Simulation summary

Mg2CrTaN4 (magnesium chromium tantalum nitride) (P2/m) by TASK → largest single-site spin moment (m_max) 2.946 Bohr magnetons
antiperovskite Ca3SnO (Pm-3m) by OFR2 (remark: doubtful: the gap is so narrow that the bands may be crossed or inverted) → calculated min. direct gap 0.108 eV
Ti3Ag3Au intermetallic (Cmcm), Cmcm ordering, 44% unlike pairs by MACE-MPA-0 (machine-learned potential) → average volume per atom 17 Å3/atom
Mo3InC2 (molybdenum indium carbide) (P63/mmc) by LDA (VWN) → calculated bandgap energy 0.0 eV
C6H8N2O2 (P21/c), -1.2% biaxial strain in the (001) plane by r²SCAN+D3(BJ) → electron effective mass 2.68 m0
CuTlTe2 (P-4m2) by PBEsol+D3(BJ) → heat of formation 0.0 eV/atom; vs experimental value: CuTlTe2 (phase not stated): formation enthalpy -72.6 kJ/mol, or -0.188 eV/atom (298 K, EMF)
orthorhombic AgCNS by DFT-HSE06 → absorption edge at α = 10 μm⁻¹ 5.060 eV, reflectivity at 589 nm 9.335 %, refractive index n (λ = 589 nm) 1.880, optical constant k at λ = 589 nm 0.000, refractive index n (λ = 193 nm) 2.431, optical constant k at λ = 193 nm 1.193
Ta2Al3 intermetallic (C2/m) by DFT-r2SCAN → electronic DOS in a window of about ±0.2 eV centered on the Fermi energy 0.391 states/eV per atom
CSi5 (R32) by DFT-r2SCAN → D_calc 2.592 g/cm³, ⟨dNN⟩ 2.042 Å, unit cell dimension a 6.183 Å, c lattice constant 17.70 Å, mean bond length between the C site and its 4 nearest neighbours 1.922 Å
PbCd2STe2 (Imm2), (001) plane strained biaxially by +1% by GLLB-SC → calculated bandgap energy 1.9 eV
cubic SrVO3, +2.25% shear deformation between [110] and [001] by DFT-PBEsol (remark: doubtful: the k-mesh, or the interpolation on it, may be too coarse) → electron spin polarization in an energy window around EF 13.74 %, largest single-site spin moment (m_max) 0.294 Bohr magnetons
Pb6STe5 (C2/m), (010) plane strained biaxially by +2% by PET-OMat-S (machine-learned potential) → average volume per atom 35 Å3/atom